Q: What does LAK on r2SCAN geometries give for an O atom (bonded to 4 In; 3.67 Å from the defect) at interstitial H (charge +1; as a hydroxyl; nearest metals Zn at 2.7 Å, In at 2.7 Å, In at 2.9 Å, Zn at 3.0 Å and In at 3.2 Å) in amorphous In-Zn oxide (In:Zn = 2:1) (remark: such values missed their lab check; a learned potential made the glass)?
A: The oxygen-17 quadrupolar coupling C_Q is -1.39 MHz.

Task: estimate the r2SCAN + Boltzmann transport with a constant relaxation time result for PbSc3C (space group Pm-3m) (after r2SCAN structural relaxation) (remark: this method missed its lab check on Hall coefficients for a constant mean free path).
Answer: weak-field ordinary Hall coefficient at 295 K -4.39 ×10⁻¹⁰ m³/C

Task: estimate the DFT (r2SCAN) result for an H atom (neighbours Ga at 1.79 Å (which has 4 O), Zn at 1.88 Å (3 O); nearest O at 2.63 and 2.64 Å) at an O vacancy holding one H (charge +1; as H on metal; the missing O was bonded to 1 In, 2 Ga and 1 Zn; nearest metals Ga at 1.9 Å, Zn at 2.1 Å, In at 2.3 Å, Ga at 2.5 Å and Ga at 2.9 Å) in amorphous InGaZnO4 (remark: such values missed their lab check, which had only other elements; a learned potential made the glass).
Answer: electric quadrupole coupling constant C_Q of the ²H nucleus 0.038 MHz and η_Q 0.42

Q: What does r2SCAN+rVV10 give for the reaction Hf-O + HF → Hf-F + H-O of one molecule with one Hf-O bond in Hf2Si2O5N2 in the amorphous state (one typical scissile bond (2.23 Å), attack at Hf bearing 3 O and 2 N, leaving-group O attached to 1 Si and 2 Hf at 117° and 129° to the scissile bond) (remark: this method missed its lab check on reaction energies; a learned potential made the glass; other bonds change too; the search is unsure in glasses with a metal; the molecule falls apart with no barrier)?
A: The reaction energy relative to the gas-phase molecule and the pristine glass (negative = exothermic) is -0.03 eV.

Q: What does RPBE ΔSCF on r2SCAN+rVV10 geometries give for a surface W atom (bonded to 10 W, and to N of the adsorbate; 0.1 Å above the adsorbate-free surface's top heavy atom; one of 2 alike) beside the adsorbed product of the step SiMe3* → SiMe2* + Me* (earlier: SiMe3(NMe2) dissociates at its bond to NMe2) on bare W(110) (coverage 0.88 per nm²) (remark: its lab check passed, but had no case like this; the product may have lower forms)?
A: The W 4f7/2 core-level binding energy (CLBE, Fermi-level reference, aligned to one measured peak) is 31.20 eV and the XPS chemical shift of W 4f7/2 from the substrate component is -0.19 eV.

Q: What does PBE0-D3(BJ)//ωB97X-D3(BJ) give for the gas-phase protolysis IrCp(CO)2 + N2H4 → Ir(NH2NH)(CO)2 + CpH (remark: the same calculation in ωB97M-V missed its lab check on transition metals' reaction enthalpies)?
A: The enthalpy change of the reaction at 298 K is 88.8 kJ mol⁻¹.

Q: What does HSE06 on r2SCAN+rVV10 geometries give for monolayer H-MoTe2 on a polar monolayer of α-In2Se3-type Ga2S3 (1×1 on 1×1 cells, the polar layer strained to fit, the polar layer's dipole towards H-MoTe2, which lies on its fourfold side) (remark: not checked against measurements)?
A: The theoretical E_g is 1.53 eV.

Task: estimate the r2SCAN-D4//ωB97X-D3(BJ) result for the gas-phase dissociative electron attachment e⁻ + MeCH=NH → CH3CNH⁻ + H (parent molecule: ethanimine) (remark: not checked against measurements).
Answer: thermochemical onset at 0 K 3.57 eV

Task: estimate the rev-vdW-DF2 result for Ir(acac)(CO)2 adsorbed on Si-terminated IrSi(011) (axes b < a < c) precovered with 6.4 Cl per nm² (1.57 nm² cell, acac: acetylacetonate) (remark: the surface itself rearranges; the layer rearranges into a higher form than its reference, and a lower one may exist).
Answer: shortest interfacial Ir–Si bond, adsorbate Ir to surface Si 2.36 Å, shortest bond between an Ir atom of the adsorbate and an Ir atom of the surface 2.72 Å, shortest interfacial O–Si bond, adsorbate O to surface Si 1.67 Å, shortest interfacial C–Ir bond, adsorbate C to surface Ir 2.01 Å, d_max(C-C) within the adsorbate 1.50 Å and maximum C–O bond distance in the adsorbate 1.32 Å

Q: What does r2SCAN ΔSCF on r2SCAN+rVV10 geometries give for a C atom (in CH3AlCl; bonded to 3 H and Al) of the adsorbed product of the step N-H* + AlMe2Cl → N-AlMeCl* + CH4 on AlN(10-10) with coadsorbed NH2 and H, one on each first-layer Al and N atom, respectively (θ = 1.08 nm⁻²) (remark: its lab check passed, but had no case like this; the product may have lower forms)?
A: The binding energy E_b of the carbon 1s level with respect to the vacuum level of the surface without adsorbates (calibrated to one measured line) is 287.86 eV.

Q: What does HSE06 on r2SCAN geometries give for an O atom (bonded to 3 Ga at 1.86 to 2.09 Å) in amorphous Ga2O3 (defect-free, quenched sample 3) (remark: such values missed their lab check; a learned potential made the glass)?
A: The oxygen-17 quadrupolar coupling C_Q is 6.48 MHz.

Q: What does r2SCAN on HSE06 geometries give for a Ga_Si-v_Si pair in Si (charge 0, spin 1/2, about Cs symmetry, nucleus: Si with 4 Si at 2.36 Å, 5.91 Å from the atom with the most spin, mean of 2 alike) (remark: the isotropic part lacks core polarization)?
A: The ²⁹Si Fermi contact term is -12.7 MHz and the anisotropic HF interaction constant b for ²⁹Si (defined by A∥ = a + 2b) is -1.99 MHz.

Q: What does DFT (r2SCAN) give for F_i in TaN (space group P-62m) (lowest-energy site, F coordinated by 4 Ta and 6 N)?
A: The net Bader charge of fluorine is -0.78 e and the fluorine atomic volume V from Bader partitioning is 7.1 Å3.

Q: What does optB88-vdW//rev-vdW-DF2 give for the elementary step TiHCl3* → TiCl3* + H* on the Al-terminated (110) surface of γ-TiAl (remark: this method puts whole depositions too far uphill)?
A: The ΔE of reaction with adsorbates at infinite separation is 0.02 eV.

Task: estimate the CCSD(T)//PBE0-D3(BJ) result for the gas-phase reaction In(allyl)3 → In(allyl)2 + allyl (remark: not checked against measurements; the program warned about an electronic state).
Answer: bond dissociation enthalpy (BDE) at 298 K 190.1 kJ mol⁻¹

Q: What does r2SCAN+rVV10 give for H2 adsorbed on methylated amorphous SiO2 (a model of SiOCH), with 2.8 Si-CH3 and 1.4 OH per nm², carrying the product of O-H* + Ru(tmm)(CO)3 → O-Ru(CO)3(tmm·H)* (1.45 nm² cell) (remark: not checked against measurements; one patch of a glass that a learned potential made; the precursor's own reaction is doubtful; the slab may have a lower form)?
A: The adsorption energy of the intact molecule, negative when bound is -0.06 eV.

Q: What does DFT (r2SCAN) give for vacancy-compensated Ca-doped HfO2 (monoclinic, P21/c) with 3.12% Ca on cation sites and 1.56% vacancies on O sites (Hf31CaO63 SQS supercell, one configuration, matched to the polar phase's (001) plane at -3% biaxial strain, own lowest-energy orientation) (remark: not checked against measurements)?
A: The smallest pseudocubic lattice constant is 4.883 Å, the intermediate pseudocubic lattice constant is 5.093 Å and the largest pseudocubic lattice parameter is 5.419 Å.

Task: estimate the HSE06 on r2SCAN geometries result for a Ga atom (neighbours O at 1.84, 1.85, 1.88 and 1.94 Å; nearest metal Ga at 2.69 Å; 4.61 Å from the defect) at an O vacancy (charge +1; the missing O was bonded to 3 Ga; nearest metals Ga at 2.0 Å, Ga at 2.4 Å, Ga at 2.5 Å, Ga at 3.1 Å and Zn at 3.5 Å) in non-crystalline Ga-Zn oxide of metal composition Ga:Zn = 5:1 (remark: not checked against measurements; a learned potential made the glass; this method's Ga and In couplings were 30 to 70% too small in two measured radicals; the isotropic part lacks core polarization; this form is never the stable one in HSE06).
Answer: ⁶⁹Ga isotropic hyperfine coupling constant 68.7 MHz, smallest-magnitude ⁶⁹Ga A-tensor principal value 66.4 MHz, principal value of A(⁶⁹Ga) with the second-largest magnitude 66.9 MHz and ⁶⁹Ga hyperfine coupling A_zz (largest-magnitude principal value) 72.8 MHz

Task: estimate the r2SCAN-D4//ωB97M-V result for the gas-phase reaction SiClI3 → SiClI + I2 (remark: the same calculation in ωB97M-V missed its lab check on main-group barriers; the saddle lies below the separated products).
Answer: activation enthalpy at 298 K (one step) 274.0 kJ mol⁻¹

Q: What does r2SCAN+rVV10 give for zinc blende Al0.75Sc0.25N with Zn on 12.5% of the cation sites and compensating vacancies on 4.17% of the N sites (stress-free, one quasi-random Al30Sc12Zn6N46 cell)?
A: The effective coordination number of N is 3.8 and the average bond length l_av of N is 1.935 Å.

Q: What does rev-vdW-DF2 give for the fragmentation of adsorbed CHCHC into CHC and CH adspecies on Si-terminated Mo3Si(110) (remark: not checked against measurements)?
A: The ΔE of reaction with adsorbates at infinite separation is 0.94 eV.

Q: What does ωB97X-D3(BJ) give for gaseous SnBrI⁺ (doublet, cation of: bromoiodotin)?
A: The Sn-Br internuclear distance is 2.529 Å, the Sn-I internuclear distance is 2.754 Å and the Br–Sn–I angle is 70 degrees.

Task: estimate the rev-vdW-DF2 result for an adlayer of atomic Ru on Ru/Si-terminated CsCl-type RuSi(110) (0.97 nm² cell).
Answer: work function at an adsorbate density of 1.0 nm⁻² 4.81 eV and average Bader charge per adsorbate at a coverage of 1.0 nm⁻² -0.67 e

Task: estimate the B3LYP-D4/C-PCM result for the aqueous cleavage of the Sc-O bond of ScF2(H2O)-OSc(OH)2(H2O) (a cluster model of Sc2O3) by F⁻ (3 further explicit waters, etchant at 1 mol/L, a path on which the metal first binds the new group) (remark: this method missed its lab check; the metal has fewer neighbors than in many solids, so may react far more easily than its film; the metal may hold too few waters; ωB97M-V's barriers on metals are below measured ones; forms with a further bridge, which can be much lower, were left out).
Answer: Gibbs free energy rise ΔG (25 °C, between the two barrier-defining points of ωB97M-V) 49.3 kJ mol⁻¹

Q: What does DFT (r2SCAN) give for vacancy-compensated La-doped Hf0.5Zr0.5O2 (monoclinic, P21/c) with 6.25% La on cation sites and 1.56% vacancies on O sites (Hf15Zr15La2O63 SQS supercell, one configuration, matched to the polar phase's (001) plane at +2% biaxial strain, own lowest-energy orientation) (remark: not checked against measurements)?
A: The smallest pseudocubic lattice constant is 5.177 Å, the intermediate pseudocubic lattice constant is 5.179 Å and the largest pseudocubic lattice parameter is 5.404 Å.

Task: estimate the r2SCAN on r2SCAN+rVV10 geometries result for a surface Mo atom (bonded to O and 10 Mo, and to F of the adsorbate; 1.1 Å below the adsorbate-free surface's top heavy atom) beside intact adsorbed SiF4 on Mo(110), with half a layer of O in threefold hollows (2×1) (coverage 0.89 per nm²) (remark: partly dissociated, with a bond stretched by over 18%; at best metastable, as a reacted form is lower).
Answer: ground-state QTAIM charge of Mo 0.50 e and Bader atomic charge q(Mo) in the core-hole final state, hole charge counted 0.07 e

Task: estimate the LAK on r2SCAN geometries result for an In atom (neighbours O at 2.11, 2.13, 2.14 and 2.22 Å; nearest metal Ga at 3.14 Å; 1.69 Å from the defect) with the most spin in its sphere at an O vacancy holding one H (charge 0; as H on metal; the missing O was bonded to 1 In, 1 Ga and 2 Zn; nearest metals In at 1.7 Å, In at 2.2 Å, In at 2.3 Å, Zn at 2.9 Å and Ga at 3.4 Å) in amorphous InGaZnO_x (In/Ga/Zn molar ratio 4/2/3) (remark: a learned potential made the glass; this form is never the stable one in HSE06).
Answer: s-projected atomic spin population (PAW sphere) 0.078 electrons, l = 1 projected spin population in the atom's PAW augmentation sphere 0.084 electrons and l = 2 spin population in the atom's PAW augmentation sphere 0.007 electrons

Q: What does detailed balance with unit sticking on optB88-vdW//rev-vdW-DF2 give for CH2CHOH adsorbed on Co(0001) (remark: the same calculation in rev-vdW-DF2 missed its lab check on binding energies)?
A: The lg(k_des/s⁻¹) at T = 200 °C is 7.1, the lg(k_des/s⁻¹) at T = 300 °C is 8.9 and the lg(k_des/s⁻¹) at T = 400 °C is 10.1.

Q: What does ωB97X-D3(BJ) give for gaseous SiFBrI⁺ (singlet, cation of: bromofluoroiodosilyl radical)?
A: The Si-F internuclear distance is 1.550 Å, the Si-Br internuclear distance is 2.095 Å, the Si-I internuclear distance is 2.289 Å, the Br–Si–F angle is 116 degrees, the Br–Si–I angle is 126 degrees and the F–Si–I angle is 118 degrees.

Task: estimate the ωB97M-V//ωB97X-D3(BJ) result for Br atom loss from gas-phase ZrOBr2⁻ to give ZrOBr⁻ (remark: not checked against measurements; spin-contaminated).
Answer: ΔE_diss(0 K) 4.93 eV

Task: estimate the DD-RSH-CAM result for Ti_Li in ferroelectric TaLiO3 (remark: this method missed its lab check on levels).
Answer: E_ZPL (hole capture, initial charge +2) 4.23 eV, lattice relaxation energy for hole capture by the +2 charge state 1.35 eV, mean phonon energy of the q → q + 1 hole-capture transition with q = +2 77 meV, lower bound on the electron–phonon coupling strength (Huang–Rhys S) for hole capture at defect charge +2 17.7, classical NMP hole-capture barrier (initial charge state +2) 1.52 eV and peak photon energy emitted if hole capture by the +2 charge state is radiative 2.87 eV

Task: estimate the PBEsol ΔSCF on r2SCAN+rVV10 geometries result for a W atom (bonded to 6 C, and to 2 Ru of the surface) of intact adsorbed W(CO)6 on bare Ru(0001) (coverage 0.99 per nm²) (remark: its lab check passed, but had no case like this; its calibration, in a metal, may not carry over; at best metastable, as a reacted form is lower; less sure for a transition metal in a compound).
Answer: W 4f7/2 core-level binding energy (CLBE, Fermi-level reference, aligned to one measured peak) 31.31 eV